TaMnGe (P-62m), neutral Ge vacancy, Wyckoff position 1a at (0, 0, 0), Ge-rich limit; r2SCAN; formation energy without structural relaxation 3.04 eV; ΔM_net 0.0 μB
(BixSb1−x)2Te3 (x = 0.1) (R-3m), randomly mixed alloy; HSE06; calculated energy gap 0.5 eV
SbOF3 (P2_1/c); HSE06; calculated monolayer band gap 4.56 eV
Pt4B3 (C2/c), (001) surface, ending in B over Pt and, on the other side, ending in Pt over B; r2SCAN; surface energy γ̄ (mean of top and bottom surfaces) 1.55 J/m2; mean tensile surface stress averaged over in-plane directions 0.5 N/m
PZT 50/50 (R3m); r2SCAN; V/N 14 Å^3/atom
CdZnTe2 (Cm), Te on Cd's site, site 2a at 0.24 0 0.74, in the growth that favours it most; r2SCAN+rVV10 with HSE06 band edges (remark: further charges may be stable); E_form (E_F at midgap) 1.32 eV
ordered In0.25Al0.75As(210) (P-43m), terminated by half a layer of InAl, with As beneath, from the bulk band edges; r2SCAN; E_vac − E_VBM 5.5 eV
Cd3BeTe4(110) (P-43m), CdBeTe2-terminated, with Te beneath, from the bulk band edges; HSE06; electron affinity (EA) 3.7 eV
LiPaI4 (C2/m); HSE06; calculated monolayer band gap 0.84 eV
Ta2RuPtSn2 (I-42d), N substitutional on Sn; r2SCAN with HSE06 band edges; E(2-/3-) - E_VBM 1.05 eV; E_CBM - E(2-/3-) 0.39 eV
La3SbN2(001) (Pmmn), Sb-terminated, with 2 La beneath; r2SCAN; specific surface energy 0.7 J/m2
MgHg2Cd2Se5 (I-4m2), Se vacancy, growth environment most conducive to this defect, lattice site 2c (0, 0.5, 0.25); r2SCAN+rVV10 with HSE06 band edges; E_form (E_F at midgap) 0.76 eV